Simulation summary

[r2SCAN] FeZnGe2O6 [C2/c, no. 15], (010) face: surface energy = 0.77 J/m2
[r²SCAN+rVV10] Pd4Zr3 [R-3, no. 148], (14-50) face: surface energy = 1.83 J/m2
[r²SCAN+rVV10] Cd2InBi5 [Cm], (10-1) surface: surface energy = 0.47 J/m2
[r2SCAN] MoWTa [Fmm2, no. 42], (111) face: surface energy = 3.39 J/m2
[r2SCAN] PdCoZr4 [I422, no. 97], (100) face: surface energy = 1.78 J/m2
[PBEsol] GaCaN [P4/nmm, no. 129], (110) face: surface energy = 0.63 J/m2
[r2SCAN] Al8Mn4Zr [I4/mmm, no. 139], (111) face: surface energy = 1.71 J/m2
[r²SCAN+rVV10] Sn3BaS4 [Pm, no. 6], (110) face (remark: perhaps lowered by a distortion): surface energy = 0.44 J/m2
[r²SCAN+rVV10] CdIBr [R3m, no. 160], (01-18) face: surface energy = 0.23 J/m2
[r²SCAN+rVV10] Pt5B2 [C2/c, no. 15], (100) face: surface energy = 1.75 J/m2
[r²SCAN+U+rVV10] rutile PbO2, (110) face: surface energy = 1.01 J/m2
[r2SCAN] Ga3LaBaO7 [Cmm2, no. 35], (110) face: surface energy = 1.43 J/m2
[r2SCAN] CrB-type WB, (010) face: surface energy = 2.61 J/m2
[r2SCAN] Ti2ZrS [Cmcm, no. 63], (130) face: surface energy = 1.85 J/m2
[r2SCAN] K2LiTa6O24P3 [P1, no. 1], (111) face: surface energy = 0.73 J/m2
[r2SCAN] ZrGe2O6 [P-31m], (10-11) surface: surface energy = 1.26 J/m2
[r²SCAN+rVV10] BaCdAsF [P4/nmm], (201) surface: surface energy = 0.82 J/m2
[r2SCAN] Ni3SrGe2 [P63/mmc, no. 194], (11-20) face, ISPIN = 1: surface energy = 1.30 J/m2
[r2SCAN] Pd6Sc5Ca [P4/mmm, no. 123], (001) face: surface energy = 0.98 J/m2
[r2SCAN] Hf15WO32 [Cm], (100) surface: surface energy = 1.32 J/m2
[r2SCAN] Fe13Si3 [Pm-3m, no. 221], (310) face: surface energy = 2.36 J/m2
[r2SCAN] SnHgCuAgSe4 [I-4, no. 82], (213) face: surface energy = 0.37 J/m2
[r2SCAN] K2ThTe3 [C2/m], (021) surface: surface energy = 0.35 J/m2
[r2SCAN] SnZnCs2Te4 [I-42m, no. 121], (301) face: surface energy = 0.24 J/m2